First-principles data

According to DFT-r2SCAN, CaIn [I4/mmm, #139] has an average energy of a set of vacancies of 1.07 eV.
At the the study of adsorption in HSE06+D4 (starting from r2SCAN's structures) level, a (112̄0)-oriented NaCuI₂ surface [P3m1, #156] shows an energy of adsorption of CO from the D4-corrected HSE06 hybrid functional of -0.58 eV.
At the DFT-r2SCAN level, Sr₂ScAsO₆ [Fm3̄m, #225] shows an elastic shear modulus of 108 GPa and an elastic modulus (E) of 267 GPa.
At the DFT-r2SCAN level, GaAl₂N₃ [Imm2, #44] shows a bulk elastic modulus of 206 GPa.
According to DFT-r2SCAN, Zr₅Al₁₃Ge₂ [I4̄, #82] has an elastic shear modulus of 84 GPa and an elastic modulus (E) of 201 GPa.
According to HSE06, as a correction to r2SCAN+rVV10, a (010)-oriented GaTi₂VO₈ surface [Pc, #7] (atoms: as cut) has a HSE06 ionisation potential (IP) of 7.65 eV and a depth of the HSE06 conduction band minimum below the vacuum level of 4.37 eV.
At the DFT-r2SCAN level, Y2Si(AsF6)4F6 [C2/m] shows a net spin moment of 0.0 μB per atom.
At the DFT-r2SCAN level, famatinite Cu3SbS4 [I-42m] shows a bulk elastic modulus of 77 GPa.
According to HSE06+D3, NiMo₁₇S₃₆ [Amm2, #38] (NSP calculation) has a volumetric mass density of 5.26 g/cm³.
According to r2SCAN+rVV10, a (112̄4)-oriented NaTl₅Sr₉O₁₂ surface [P31m, #157] has a surface energy of 0.6 J/m^2.
At the DFT-r2SCAN level, a (101̄2)-oriented Ca₃Si₂Te₆ surface [P3̄1c, #163] shows a surface energy of 0.4 J/m^2.
According to DFT-r2SCAN, Ti₄Fe₃Hg₂ [I4/mmm, #139] has a bulk elastic modulus of 94 GPa.